When I at the S position (next to 1 Mn and 2 Ti) in TiMnS4 [P2/m, no. 10] (site fraction 1/24) is calculated with r2SCAN+rVV10, the lattice constant a is 5.859 Å, the lattice constant b is 3.421 Å, the lattice constant c is 6.243 Å, the mean distance from the doped site to its 3 nearest neighbours is 2.844 Å and the change in volume per atom is 3.519 %. We ran PBEsol on the (100) surface plane of TiGeO4 [I-4m2, no. 119] (thickness t = 5.6 Å) and found that its electron affinity is 4.5 eV.